First-principles data

DFT-r2SCAN gives CsYZnO3 (Cmcm, No. 63) an electron effective mass along [001] of 0.38 m_e, an electron mass parallel to the a-axis of 0.40 m_e and an electron m* (∥ b) of 0.41 m_e.
DFT-r2SCAN predicts that K3Li2HgF9 (P-3m1, No. 164) has an electron effective mass in the ab plane of 3.2 m_e and an electron effective mass along [001] of 3.5 m_e.
r2SCAN+rVV10 gives SrPb5S6 (C2/m) a m_e* (15° from [10−1]) of 0.21 m_e, an electron m* (∥ b) of 0.25 m_e and a m_e* (15° from [101]) of 0.35 m_e.
DFT-r2SCAN gives MgZn2TeO6 (C2/c, No. 15) a m_e* (2° from [10−1]) of 0.31 m_e, an electron m* (∥ b) of 0.34 m_e and an electron effective mass at 29° from the normal to the ab plane of 0.35 m_e.
r2SCAN+U gives Mn4Nb2O9 (P-3c1, No. 165) an electron effective mass in the ab plane of 2.2 m_e and an electron effective mass along [001] of 1.6 m_e.
r2SCAN+rVV10 predicts that LiTaCl6 (P-31m, No. 162) has an electron effective mass in the ab plane of 36 m_e and an electron effective mass along [001] of 1.2 m_e.
DFT-r2SCAN gives Cs2Ca3(SO4)4 (P21/c, No. 14) an electron mass 19° off the a-axis of 0.52 m_e, an electron m* (∥ b) of 0.56 m_e and an electron effective mass at 19° from the normal to the ab plane of 0.57 m_e.
DFT-r2SCAN predicts that SrGe(AsO4)2 (C2/m, No. 12) has an electron m* (∥ b) of 0.36 m_e, a m_n* at 10° to the bc-plane normal of 0.52 m_e and an electron effective mass at 10° from the c axis of 0.57 m_e.